Computed values

When Ni2AuAl in P4/mmm is calculated with DFT-r2SCAN (remark: without LO-TO splitting), the highest Γ-point phonon frequency is 282 cm-1.
When Sc2AuZnSi2 in P-6m2 is calculated with DFT-r2SCAN, the cell volume per atom is 17.4 A^3/atom.
When ordered Cs0.25K0.25Rb0.5MgP in I4mm is calculated with DFT-PBEsol, the Debye characteristic temperature from elastic data is 281.3 K.
We ran DFT-PBEsol on ordered MgS0.25Se0.25Te0.5 in P3m1 and found that its formation enthalpy is -1.03 eV atom⁻¹.
When PtNi2Pb in I-4m2 is calculated with DFT-PBEsol, the formation enthalpy is 0.07 eV atom⁻¹.
We ran DFT-PBEsol on BaRu2C2 in I4/mmm and found that its formation enthalpy is 0.07 eV atom⁻¹.
When Ag2LiGaF6 in Fm-3m is calculated with DFT-PBEsol, the formation enthalpy is -2.00 eV atom⁻¹.
We ran PET-MAD-S 1.6 (machine-learned potential) on MgCd2AsClI2 in Pm (remark: without LO-TO splitting) and found that its highest Γ-point phonon frequency is 310 cm-1.
When Nb7Mo in I4/mmm is calculated with GFN1-xTB (tight binding), the VRH shear modulus G is 41.37 GPa, the polycrystalline Young's modulus (Hill) is 110.3 GPa, the stiffness matrix element C11 is 170.2 GPa, the stiffness matrix element C12 is 72.19 GPa, the stiffness matrix element C13 is 89.10 GPa and the stiffness matrix element C33 is 154.4 GPa.
When AgHg2InSe3S in Cm is calculated with DFT-r2SCAN, the formation enthalpy is -0.40 eV atom⁻¹.
When AgGaTe2 in R3m (keeping the AgInTe2 lattice) is calculated with vdW-DF-cx, the lowest ω_opt(Γ) (< 0 if imaginary) is 34.40 cm-1.
We ran DFT-r2SCAN on AgCu8 in I4/mmm (+2.4% biaxial strain in the (001) plane, other dimensions held) and found that its nearest-neighbor distance averaged over all atoms is 2.549 Å, its minimum distance from Ag to its nearest neighbors is 2.708 Å and its longest center-to-vertex distance in the Ag coordination polyhedron is 2.782 Å.
When TaWSiC3 in P3m1 is calculated with PET-OMat-S (machine-learned potential), the cell volume per atom is 12.6 A^3/atom.
We ran DFT-r2SCAN on YTiS in P4/nmm (remark: without LO-TO splitting) and found that its highest Γ-point phonon frequency is 315 cm-1.
We ran rVV10 on SrAgZnGa2 in I-4m2 and found that its cell volume per atom is 22.1 A^3/atom.
When LiH3O2 in C2/m is calculated with r2SCAN-L, the theoretical band gap E_g is 5.19 eV.
When Ba2Bi2S5 in C2/m is calculated with DFT-r2SCAN, the formation enthalpy is -1.30 eV atom⁻¹.
When InGa5P6 in P-4m2 is calculated with HSEsol, the theoretical band gap E_g is 2.08 eV.
We ran DFT (LDA) on GaTe in R-3m and found that its lowest ω_opt(Γ) (< 0 if imaginary) is 46.03 cm-1.
When SbRh3 in Pm-3m is calculated with HISS, the near-Fermi-level density of states (DOS, window half-width ≈ 0.2 eV) is 0.211 states/eV per atom and the mean carrier speed at the Fermi energy is 5.174 10⁵ m/s.
When BaEuIr2Ge6 in Amm2 is calculated with DFT-HSE06, the formation enthalpy is -0.59 eV atom⁻¹.
When Al4Ga2SbAs5 in R3 is calculated with DFT-PBEsol, the stiffness matrix element C33 is 142.7 GPa, the stiffness matrix element C44 is 29.90 GPa, the maximum zone-centre phonon frequency ω_max of the modelled cell is 354.5 cm-1, the excess enthalpy over a mechanical mixture of R3 Al2GaSb3 and R3 Al2GaAs3 is 16.86 meV/atom, the Poisson's ratio (Voigt–Reuss–Hill average) is 0.267 and the Vickers hardness (empirical model) is 5.591 GPa.
When HfCrN in P4/nmm is calculated with DFT-r2SCAN (remark: without LO-TO splitting), the highest Γ-point phonon frequency is 566 cm-1.
We ran DFT-PBEsol on CdZn2S3 in Cc (8 GPa) and found that its low-frequency dielectric constant is 8.5.